First-principles data

1. (101) face of α-cristobalite (SiO2) bearing 4.9 single silanols (≡Si–OH) per square nanometre, reaction O-InMe2* + glycol → O-InMe(OCH2CH2OH)* + CH4 (co-reactant's ligand exchange; following O-H* + InMe3 → O-InMe2* + CH4; the grafted In is bonded to one O and one OH of the surface), in-plane supercell area of 1.63 nm²: HSE06-D3(BJ)//r²SCAN+rVV10 vacuum-referenced LUMO level of the slab after the step and desorption of any gaseous product -1.45 eV
2. H-covered Ge(111) with one adatom bound to each topmost Ge, etch step (*Ge)GeH3 + HCl(g) → *GeH + GeH3Cl(g) (HCl breaking the last Ge-Ge back bond), simulation cell of 1.25 nm²: r²SCAN+rVV10 (remark: its k-points omit Γ, so the gap may be too wide) E_LUMO − E_vac of the slab (after the step, any gaseous product desorbed) -3.20 eV